First-principles data

[DFT-LDA] AuCu2PS4 (I-42m) (remark: doubtful: it includes the strain energy of another functional's geometry): formation energy from the elements = -0.3 eV per atom
[r2SCAN meta-GGA] Mg3AlGaS6 (R3m): formation energy from the elements = -1.3 eV per atom
[PET-OMat-S (machine-learned potential)] N6Ta3TiV2 (R32): formation energy from the elements = -1.2 eV per atom
[DFT (PBEsol)] AlCNb2 (R3m): formation energy from the elements = -0.6 eV per atom